Simulation summary

Crystal	Space group	Theory	Re(ε) at 633 nm	Optical dielectric constant (imaginary part, 633 nm)
Zn3PdSr2	Fmmm	r2SCAN meta-GGA	-12	9.0